DFT results

With r2SCAN, we obtain for CoLa₈Rh₃ in R-3m, #166 a magnetic polarization J of 0.048 T and a DOS spin polarization at EF of 0.0 %.
Calculations on CaYTi2O6 in Pc with r2SCAN+U yield an E_f of -3.53 eV atom⁻¹.
Calculations on As₂RuTi₆ in P-62m, #189 with r2SCAN yield an electric field gradient Vzz at Ru of 13.6 ×10²¹ V/m², a (Vxx − Vyy)/Vzz at the Ru site of 0.00, a size of the Ru NMR quadrupolar coupling CQ of 152 MHz, a highest Ru NQR frequency of 45.5 MHz, an electric field gradient Vzz at As of 1.39 ×10²¹ V/m² and a (Vxx − Vyy)/Vzz at the As site of 0.00.
Calculations on Al₃Sc₅Ti in P6₃/mcm, #193 with r2SCAN yield a C11 of 151 GPa, a C12 of 64.3 GPa, a C13 of 25.4 GPa, a C33 of 159 GPa and a C44 of 52.4 GPa.
Calculations on F₅GaZr in P2₁/c, #14 with r2SCAN yield a bulk modulus divided by modulus of rigidity of 1.83, a speed of longitudinal sound waves of 4.20 km s⁻¹, a transverse speed of sound of 2.36 km s⁻¹, an average elastic wave velocity vm of 2.63 km s⁻¹, a Debye temp. of 322 K and an amorphous limit of the lattice thermal conductivity of 0.84 W/(m·K).
With r2SCAN, we obtain for AlGa₂V₃ in Cmmm, #65 a closest V–V contact distance of 2.71 Å, a dNN(Ga–Al) of 2.72 Å and a dNN(V–Al) of 2.73 Å.
With r2SCAN, we obtain for CoIr₄Rh₄ in I4/mmm, #139 an orbital-resolved DOS at EF for Co 3d (eV⁻¹ per Co atom) of 0.85, an orbital-resolved DOS at EF for Rh 4d (eV⁻¹ per Rh atom) of 1.02 and an orbital-resolved DOS at EF for Ir 5d (eV⁻¹ per Ir atom) of 1.00.
With r2SCAN, we obtain for Pb4SnF10 in R-3m a mn* parallel to the (001) plane of 0.75 m_0 and a c-axis electron effective mass of 0.77 m_0.
Calculations on FeMgPt₂ in P4/mmm, #123 with r2SCAN yield a max. atomic-sphere spin moment ms of 3.40 μB.
Calculations on AcCrLaN₄ in P2₁/m, #11 with r2SCAN yield an E_f of -1.29 eV atom⁻¹.
With r2SCAN, we obtain for As₄BaPd₂Sr in Amm2, #38 an unscreened plasma energy of the conduction electrons of 4.06 eV, a minimum principal-axis bare plasma energy ħω_p,min of 2.23 eV, a first (lowest) plasmon energy of 12.13 eV, a −ε1/ε2 at 633 nm of 0.32, a solar absorptance of an opaque sample of 45 % and a T_vis of a 10 nm film of 48 %.
With r2SCAN, we obtain for Rb3LiPtO4 in C2/c an electric field gradient Vzz at Li of -0.151 ×10²¹ V/m², a (Vxx − Vyy)/Vzz at the Li site of 0.19, a size of the Li NMR quadrupolar coupling CQ of 0.146 MHz and a highest Li NQR frequency of 0.074 MHz.